{"formula": "VW6Cr", "sg": "Cmmm", "xc": "r2SCAN meta-GGA", "C_abs/V of a small sphere in water (400–700 nm) [μm²/μm³]": 11, "C_abs/V of a small sphere in water (700–1350 nm) [μm²/μm³]": 4.1}
{"formula": "MnCoB₂", "sg": "Amm2, No. 38", "xc": "r2SCAN meta-GGA", "C_abs/V of a small sphere in water (400–700 nm) [μm²/μm³]": 15, "C_abs/V of a small sphere in water (700–1350 nm) [μm²/μm³]": 5.9}
{"formula": "SrCo₂AsP", "sg": "I4mm, No. 107", "xc": "r2SCAN meta-GGA", "C_abs/V of a small sphere in water (400–700 nm) [μm²/μm³]": 23, "C_abs/V of a small sphere in water (700–1350 nm) [μm²/μm³]": 9.8}
{"formula": "Zr3Si2", "sg": "P4/mbm", "xc": "r2SCAN meta-GGA", "C_abs/V of a small sphere in water (400–700 nm) [μm²/μm³]": 14, "C_abs/V of a small sphere in water (700–1350 nm) [μm²/μm³]": 5.9}
{"formula": "CoIrPt", "sg": "I4mm, No. 107", "xc": "r2SCAN meta-GGA", "C_abs/V of a small sphere in water (400–700 nm) [μm²/μm³]": 8.9, "C_abs/V of a small sphere in water (700–1350 nm) [μm²/μm³]": 2.2}
{"formula": "Ca₂YZrAs₄", "sg": "P2/m, No. 10", "xc": "r2SCAN meta-GGA", "C_abs/V of a small sphere in water (400–700 nm) [μm²/μm³]": 20, "C_abs/V of a small sphere in water (700–1350 nm) [μm²/μm³]": 8.4}
{"formula": "Mg₇Pd₂Zn", "sg": "P3m1, No. 156", "xc": "r2SCAN meta-GGA", "C_abs/V of a small sphere in water (400–700 nm) [μm²/μm³]": 18, "C_abs/V of a small sphere in water (700–1350 nm) [μm²/μm³]": 3.0}
{"formula": "MgAg₂Zn₉", "sg": "P6/mmm, No. 191", "xc": "r2SCAN meta-GGA", "C_abs/V of a small sphere in water (400–700 nm) [μm²/μm³]": 6.8, "C_abs/V of a small sphere in water (700–1350 nm) [μm²/μm³]": 2.3}